Relaxed structures from a DFT study of the step O-H* + RuCpEt(CO)2 → O-Ru(C5H5)(CO)2* + C2H6 on α-cristobalite SiO2(101) with 4.9 single silanols per nm²

They can include metastable forms, forms that only their symmetry keeps from distorting, and reference structures, such as a clean host or a free molecule. Many lattices were held, and may come from another functional. Learned potentials proposed many of the starting structures, and made any amorphous part.

A slab (7 C, 20 H, 66 O, 1 Ru and 32 Si atoms), relaxed in r2SCAN+rVV10 with the first 40 atoms held:
126
Lattice="12.8567 0 0 -2.0524 12.6918 0 0 0 22" pbc="T T F"
H 7.08 2.814 4.75
H 3.353 5.987 4.75
H -0.375 9.16 4.75
H 8.755 12.333 4.75
H 1.73 0.184 5.224
H 10.859 3.357 5.224
H 7.132 6.53 5.224
H 3.405 9.703 5.224
O 5.86 1.102 6.082
Si 6.589 2.542 6.105
O 2.133 4.275 6.082
Si 2.862 5.715 6.105
O 11.262 7.448 6.082
Si -0.866 8.888 6.105
O 7.535 10.621 6.082
Si 8.264 12.061 6.105
O 9.267 0.518 6.524
O 5.539 3.691 6.524
O 1.812 6.864 6.524
O 10.941 10.037 6.524
Si 2.254 0.295 6.593
O 0 2.816 6.648
Si 11.383 3.467 6.593
O 9.129 5.989 6.648
Si 7.656 6.64 6.593
O 5.402 9.162 6.648
Si 3.929 9.813 6.593
O 1.675 12.335 6.648
O 2.383 1.84 7.04
O 11.512 5.013 7.04
O 7.785 8.186 7.04
O 4.058 11.358 7.04
Si 5.232 0.017 7.095
Si 1.505 3.19 7.095
Si 10.634 6.363 7.095
Si 6.907 9.536 7.095
O 7.806 2.577 7.164
O 4.078 5.75 7.164
O 0.351 8.923 7.164
O 9.481 12.096 7.164
Si 9.107 1.719 7.601
O 10.408 2.678 7.615
Si 5.375 4.89 7.61
O 6.681 5.844 7.618
Si 1.65 8.07 7.609
O 2.959 9.016 7.615
Si 10.777 11.239 7.589
O -0.775 12.191 7.618
O 5.306 0.643 8.576
O 1.539 3.832 8.576
O 10.639 6.993 8.583
O 6.935 10.158 8.582
O 8.942 1.131 9.098
O 5.163 4.328 9.114
O 1.439 7.553 9.127
O 10.527 10.643 9.066
O 1.795 11.635 9.942
Si 4.625 0.359 10.006
O 0.064 2.169 9.967
Si 0.876 3.573 10.018
O 9.179 5.355 10.029
Si 9.981 6.762 10.037
O 5.504 8.484 10.032
Si 6.289 9.902 10.033
O 3.59 1.567 10.293
O -0.123 4.787 10.379
O 8.983 7.981 10.391
O 5.26 11.104 10.365
Si 9.412 1.363 10.631
Si 11.085 10.85 10.564
Si 5.631 4.49 10.66
Si 1.921 7.747 10.665
O -0.313 10.198 10.713
O 10.881 0.749 10.913
O 7.113 3.885 10.861
O 3.39 7.11 10.854
O -1.639 12.42 10.934
O 9.516 2.93 10.989
Si 12.44 1.105 11.094
Si 8.649 4.288 11.137
O 5.718 6.043 11.096
O 11.156 6.762 11.15
O 2.033 9.291 11.14
Si 1.186 10.685 11.123
O 5.768 0.379 11.156
O 2.028 3.527 11.155
Si 4.937 7.453 11.158
O 7.452 9.941 11.156
Si 3.347 2.639 11.48
Si -0.372 5.918 11.512
Si 8.792 9.118 11.536
Si 5.063 12.239 11.498
O 8.355 0.584 11.577
O 4.604 3.653 11.599
O 0.878 6.936 11.605
O 10.064 10.119 11.584
O 1.247 11.54 12.474
O -0.121 1.727 12.578
O 8.795 4.91 12.628
O 5.23 8.071 12.634
H 3.191 0.839 12.772
H 0.824 1.787 12.797
O 3.006 1.799 12.841
H 5.02 8.999 12.795
H 9.688 5.112 12.933
O -0.694 5.211 12.946
O 4.922 11.415 12.898
O 8.693 8.491 13.026
H -0.369 4.313 13.074
H 7.917 7.952 13.214
H -1.694 11.881 13.369
H 4.904 11.906 13.724
H 11.211 9.243 13.84
O 2.407 8.165 14.099
C 1.866 9.176 14.124
C -1.291 11.406 14.251
Ru 0.923 10.772 14.38
C -1.224 10.008 14.476
C 2.474 11.59 14.994
C -0.667 12.088 15.325
H 1.479 0.467 15.432
O 3.409 12.086 15.448
C -0.542 9.813 15.724
H -0.343 8.861 16.195
C -0.198 11.091 16.249
H 0.302 11.278 17.188

A slab (7 C, 20 H, 66 O, 1 Ru and 32 Si atoms), relaxed in rev-vdW-DF2 with the first 40 atoms held:
126
Lattice="12.8567 0 0 -2.0524 12.6918 0 0 0 22" pbc="T T F"
H 7.08 2.814 4.75
H 3.353 5.987 4.75
H -0.375 9.16 4.75
H 8.755 12.333 4.75
H 1.73 0.184 5.224
H 10.859 3.357 5.224
H 7.132 6.53 5.224
H 3.405 9.703 5.224
O 5.86 1.102 6.082
Si 6.589 2.542 6.105
O 2.133 4.275 6.082
Si 2.862 5.715 6.105
O 11.262 7.448 6.082
Si -0.866 8.888 6.105
O 7.535 10.621 6.082
Si 8.264 12.061 6.105
O 9.267 0.518 6.524
O 5.539 3.691 6.524
O 1.812 6.864 6.524
O 10.941 10.037 6.524
Si 2.254 0.295 6.593
O 0 2.816 6.648
Si 11.383 3.467 6.593
O 9.129 5.989 6.648
Si 7.656 6.64 6.593
O 5.402 9.162 6.648
Si 3.929 9.813 6.593
O 1.675 12.335 6.648
O 2.383 1.84 7.04
O 11.512 5.013 7.04
O 7.785 8.186 7.04
O 4.058 11.358 7.04
Si 5.232 0.017 7.095
Si 1.505 3.19 7.095
Si 10.634 6.363 7.095
Si 6.907 9.536 7.095
O 7.806 2.577 7.164
O 4.078 5.75 7.164
O 0.351 8.923 7.164
O 9.481 12.096 7.164
Si 9.109 1.714 7.623
O 10.417 2.678 7.647
Si 5.376 4.886 7.633
O 6.691 5.845 7.649
Si 1.651 8.065 7.632
O 2.968 9.017 7.647
Si 10.778 11.234 7.611
O -0.765 12.192 7.65
O 5.306 0.645 8.591
O 1.541 3.844 8.587
O 10.637 7.004 8.595
O 6.938 10.172 8.591
O 8.929 1.11 9.125
O 5.148 4.313 9.144
O 10.514 10.628 9.096
O 1.426 7.54 9.16
Si 4.615 0.362 10.031
O 0.069 2.153 9.984
Si 0.866 3.579 10.035
O 5.505 8.472 10.046
Si 6.278 9.911 10.048
O 1.79 11.622 9.987
O 9.179 5.344 10.054
Si 9.969 6.77 10.057
O 3.561 1.576 10.303
O -0.162 4.788 10.387
O 8.946 7.987 10.408
O 5.222 11.11 10.373
Si 11.093 10.826 10.601
Si 9.424 1.339 10.665
Si 5.641 4.467 10.698
Si 1.929 7.723 10.707
O -0.305 10.138 10.744
O 10.895 0.692 10.939
O 7.125 3.83 10.884
O 3.402 7.059 10.881
O 9.565 2.915 11.027
O -1.591 12.403 10.98
Si 12.456 1.086 11.131
O 5.765 6.03 11.142
O 5.754 0.406 11.204
O 2.018 3.562 11.192
Si 8.663 4.267 11.176
O 11.147 6.799 11.187
Si 4.953 7.437 11.193
O 2.069 9.272 11.205
O 7.436 9.977 11.192
Si 1.189 10.662 11.182
Si 3.328 2.638 11.517
Si -0.395 5.912 11.549
Si 5.047 12.236 11.537
O 8.36 0.573 11.634
Si 8.769 9.119 11.577
O 10.065 10.107 11.643
O 4.607 3.64 11.661
O 0.884 6.912 11.668
O 1.22 11.524 12.547
O -0.118 1.724 12.627
O 8.792 4.888 12.683
O 5.243 8.07 12.679
H 3.151 0.806 12.802
H 5.016 9.008 12.833
H 0.84 1.778 12.85
O 2.955 1.776 12.874
O 4.9 11.381 12.935
H 9.695 5.08 12.998
O -0.75 5.185 12.982
H -0.423 4.276 13.104
O 8.646 8.482 13.076
H 7.831 7.981 13.261
H -1.752 11.854 13.465
H 4.892 11.87 13.775
H 11.178 9.198 13.92
O 2.384 8.127 14.237
C 1.841 9.147 14.231
C -1.333 11.374 14.347
Ru 0.888 10.75 14.465
C -1.255 9.968 14.563
C 2.441 11.582 15.08
C -0.706 12.054 15.427
H 1.432 0.442 15.543
O 3.382 12.086 15.537
C -0.564 9.769 15.811
H -0.357 8.807 16.279
C -0.224 11.051 16.345
H 0.28 11.236 17.292

A slab (7 C, 20 H, 66 O, 1 Ru and 32 Si atoms), relaxed in PBEsol with the first 40 atoms held:
126
Lattice="12.8567 0 0 -2.0524 12.6918 0 0 0 22" pbc="T T F"
H 7.08 2.814 4.75
H 3.353 5.987 4.75
H -0.375 9.16 4.75
H 8.755 12.333 4.75
H 1.73 0.184 5.224
H 10.859 3.357 5.224
H 7.132 6.53 5.224
H 3.405 9.703 5.224
O 5.86 1.102 6.082
Si 6.589 2.542 6.105
O 2.133 4.275 6.082
Si 2.862 5.715 6.105
O 11.262 7.448 6.082
Si -0.866 8.888 6.105
O 7.535 10.621 6.082
Si 8.264 12.061 6.105
O 9.267 0.518 6.524
O 5.539 3.691 6.524
O 1.812 6.864 6.524
O 10.941 10.037 6.524
Si 2.254 0.295 6.593
O 0 2.816 6.648
Si 11.383 3.467 6.593
O 9.129 5.989 6.648
Si 7.656 6.64 6.593
O 5.402 9.162 6.648
Si 3.929 9.813 6.593
O 1.675 12.335 6.648
O 2.383 1.84 7.04
O 11.512 5.013 7.04
O 7.785 8.186 7.04
O 4.058 11.358 7.04
Si 5.232 0.017 7.095
Si 1.505 3.19 7.095
Si 10.634 6.363 7.095
Si 6.907 9.536 7.095
O 7.806 2.577 7.164
O 4.078 5.75 7.164
O 0.351 8.923 7.164
O 9.481 12.096 7.164
Si 9.111 1.717 7.616
O 10.414 2.68 7.635
Si 5.378 4.889 7.63
O 6.689 5.845 7.636
Si 1.652 8.068 7.628
O 2.967 9.016 7.634
Si 10.779 11.238 7.606
O -0.766 12.191 7.638
O 5.304 0.621 8.596
O 1.55 3.842 8.58
O 10.63 6.99 8.596
O 6.941 10.154 8.594
O 8.947 1.127 9.122
O 10.522 10.66 9.1
O 5.169 4.344 9.153
O 1.43 7.581 9.166
Si 4.626 0.356 10.042
O 0.057 2.167 9.961
Si 0.868 3.579 10.021
Si 6.282 9.907 10.049
O 1.786 11.629 10.027
O 9.136 5.373 10.064
Si 9.966 6.772 10.06
O 5.489 8.486 10.059
O 3.589 1.581 10.299
O -0.149 4.793 10.361
O 8.978 8.011 10.413
O 5.251 11.125 10.359
Si 11.072 10.871 10.612
Si 9.411 1.373 10.665
Si 5.615 4.504 10.718
Si 1.897 7.755 10.723
O -0.33 10.194 10.776
O 3.373 7.117 10.91
O 10.884 0.762 10.978
O 9.518 2.947 11.018
O 7.097 3.892 10.956
O -1.627 12.443 10.999
Si 12.448 1.137 11.137
O 5.768 0.398 11.206
O 2.015 3.552 11.173
Si 8.644 4.306 11.2
O 5.702 6.058 11.179
O 11.14 6.771 11.184
Si 4.922 7.479 11.219
O 7.431 9.964 11.195
Si 1.161 10.695 11.223
O 2.005 9.291 11.259
Si 3.323 2.636 11.504
Si -0.397 5.894 11.536
Si 5.065 12.236 11.528
O 8.358 0.59 11.625
Si 8.777 9.134 11.579
O 10.044 10.152 11.646
O 4.583 3.654 11.659
O 0.863 6.91 11.658
O -0.077 1.804 12.606
O 1.196 11.575 12.577
O 8.844 4.913 12.699
O 5.213 8.128 12.692
H 3.116 0.791 12.765
H 0.895 1.843 12.79
O 2.925 1.769 12.846
H 5.05 9.086 12.807
O -0.743 5.137 12.95
O 4.933 11.366 12.911
H -0.454 4.206 13.016
H 9.77 5.085 12.965
O 8.669 8.509 13.079
H 7.861 7.999 13.266
H -1.695 12.12 13.514
H 4.809 11.835 13.754
H 11.043 9.49 14.076
O 2.148 8.152 14.324
C 1.679 9.206 14.296
C -1.291 11.644 14.41
Ru 0.859 10.87 14.505
C -1.314 10.249 14.681
C 2.48 11.564 15.06
C -0.588 12.318 15.445
H 1.634 0.701 15.513
O 3.479 11.987 15.473
C -0.598 10.045 15.913
H -0.447 9.088 16.414
C -0.154 11.318 16.387
H 0.394 11.5 17.312
